r2SCAN+rVV10, with independent particles predicts that La3ZrSb5 [P63/mcm] has a film's extinction coefficient k at 193 nm of 2.33, a film's refractive index n at 193 nm of 1.18 and a thickness for an optical density of 3 at 193 nm of 48 nm.
r2SCAN, with independent particles gives UIr₂Si₂ [I4/mmm] a film's extinction coefficient k at 193 nm of 1.98 and a film's refractive index n at 193 nm of 2.38.
r2SCAN+rVV10 with the gap of HSE06, with independent particles gives VTe [P4/nmm] a film's extinction coefficient k at 193 nm of 1.86 and a film's refractive index n at 193 nm of 1.39.
r2SCAN+U with the gap of HSE06, with independent particles gives BaMnTeO₆ [P312] a film's extinction coefficient k at 193 nm of 0.88 and a film's refractive index n at 193 nm of 2.23.
r2SCAN, with independent particles gives La4IrAl [F-43m] a film's extinction coefficient k at 193 nm of 1.99, a film's refractive index n at 193 nm of 0.81 and a thickness for an optical density of 3 at 193 nm of 58 nm.
r2SCAN with the gap of HSE06, with independent particles gives HfTi₂N₄ [Pnma] a film's extinction coefficient k at 193 nm of 1.84 and a film's refractive index n at 193 nm of 2.78.
r2SCAN with the gap of HSE06, with independent particles gives Ca₃Al₄O₉ [Cmm2] a film's extinction coefficient k at 193 nm of 0.06 and a film's refractive index n at 193 nm of 1.97.
r2SCAN, with independent particles gives ordered In₀.₇₅Ga₀.₂₅Sb [P4̄3m] a film's extinction coefficient k at 193 nm of 2.19 and a film's refractive index n at 193 nm of 0.66.
r2SCAN, with independent particles gives Ni₅Pd₄ [I4/mmm] a film's extinction coefficient k at 193 nm of 1.71, a film's refractive index n at 193 nm of 1.02 and a thickness for an optical density of 3 at 193 nm of 66 nm.
r2SCAN+rVV10, with independent particles predicts that CaPtP [Pmc2₁] has a film's extinction coefficient k at 193 nm of 1.63 and a film's refractive index n at 193 nm of 1.83.
r2SCAN with the gap of HSE06, with independent particles predicts that Na₂GeO₃ [Cmc2₁] has a film's extinction coefficient k at 193 nm of 0.26 and a film's refractive index n at 193 nm of 1.87.
r2SCAN, with independent particles gives La3OsSi2 [Pnma] a film's extinction coefficient k at 193 nm of 1.91, a film's refractive index n at 193 nm of 1.37 and a thickness for an optical density of 3 at 193 nm of 58 nm.
r2SCAN, with independent particles gives Gd₂AuBi₄ [P4̄m2] a film's extinction coefficient k at 193 nm of 1.96 and a film's refractive index n at 193 nm of 1.15.
r2SCAN, with independent particles predicts that Zr2B [R-3m] has a film's extinction coefficient k at 193 nm of 2.03, a film's refractive index n at 193 nm of 1.35 and a thickness for an optical density of 3 at 193 nm of 54 nm.
r2SCAN with the gap of HSE06, with independent particles predicts that Zr3SnO8 [P-43m] has a film's extinction coefficient k at 193 nm of 0.47 and a film's refractive index n at 193 nm of 3.02.
r2SCAN with the gap of HSE06, with independent particles gives SrLa₂O₄ [Pnma] a film's extinction coefficient k at 193 nm of 0.45 and a film's refractive index n at 193 nm of 2.61.